Simulation summary

| Formula | Method | Remark | Thermochemical threshold energy at 0 K [eV] |
|---|---|---|---|
| CuCl⁻ formation through loss of neutral N2 in DEA to gaseous CuCl(N2) | r²SCAN-D4//ωB97X-D3(BJ) | not checked against measurements | -0.11 |
| gas-phase ion-pair formation e⁻ + Hf(CF3)(OMe)3 → Hf(OMe)3⁺ + CF3⁻ + e⁻ | ωB97M-V//ωB97X-D3(BJ) | not checked against measurements | 7.73 |
| the gas-phase dissociative ionization e⁻ + TaF3 → TaF2⁺ + F + 2 e⁻ | r²SCAN-D4//ωB97X-D3(BJ) | not checked against measurements | 14.50 |
| gas-phase ion-pair formation e⁻ + AlMe2(OSiMe3) → AlMe(OSiMe3)⁺ (rearranged) + CH3⁻ + e⁻ | PBE0-D3(BJ)//ωB97X-D3(BJ) | not checked against measurements | 9.61 |
| gas-phase dissociative electron attachment e⁻ + SnMe2Cl2 → SnMeCl2 + CH3⁻ | B2GP-PLYP-D3(BJ)//ωB97X-D3(BJ) | not checked against measurements | 2.90 |
| gas-phase ion-pair formation e⁻ + GaMe2(NSi2H6) → GaMe(NSi2H6)⁺ + CH3⁻ + e⁻ | r²SCAN-D4//ωB97X-D3(BJ) | not checked against measurements | 9.46 |
| the gas-phase ion-pair formation e⁻ + HfCl3(NH2) → HfCl3⁺ + NH2⁻ + e⁻ | r²SCAN-D4//ωB97X-D3(BJ) | not checked against measurements | 11.74 |
| gas-phase dissociative ionization e⁻ + S(OH)(OiPr) → S(OH) + OiPr⁺ (rearranged) + 2 e⁻ | CCSD(T)//ωB97X-D3(BJ) | not checked against measurements | 8.52 |
| the gas-phase dissociative electron attachment e⁻ + WMe3 → WMe2 + CH3⁻ | ωB97M-V//ωB97X-D3(BJ) | not checked against measurements | 2.97 |
| gas-phase dissociative electron attachment e⁻ + InCl2(NHtBu) → InCl(NHtBu)⁻ + Cl | r²SCAN-D4//ωB97X-D3(BJ) | not checked against measurements | 1.27 |
| the gas-phase dissociative electron attachment e⁻ + InMeCl2 → InMeCl⁻ + Cl | CCSD(T)//ωB97X-D3(BJ) | not checked against measurements | 1.77 |
| gas-phase dissociative electron attachment e⁻ + TeMe(vinyl) → Te(vinyl)⁻ + CH3 | PBE0-D3(BJ)//ωB97X-D3(BJ) | not checked against measurements | 0.32 |